Simulation summary

r2SCAN predicts that PbCl2 in Fm-3m (+3% uniaxial strain along [110]) has an energy relative to the unstrained structure of 2.050 meV atom⁻¹ and a uniaxial stress (tension positive) of 0.822 GPa.
PBE gives GeMg<sub>2</sub>O<sub>6</sub>Sn in R3 a computed lowest direct band-gap energy E<sub>dir</sub> of 2.473 eV.